DFT results

* Ti2Pt9Ga in P4/mmm, tetragonal: r2SCAN resistivity times mean free path along worst axis 26.4 ×10⁻¹⁶ Ω m²
* MoPt2 in Cmcm, orthorhombic: r2SCAN resistivity times mean free path along worst axis 13.0 ×10⁻¹⁶ Ω m²
* Ca2Au3Zn2 in C2/m, monoclinic: r2SCAN resistivity times mean free path along worst axis 16.8 ×10⁻¹⁶ Ω m²
* Ca3Ni6P5 in Pmmn, orthorhombic: r2SCAN resistivity times mean free path along worst axis 34.4 ×10⁻¹⁶ Ω m²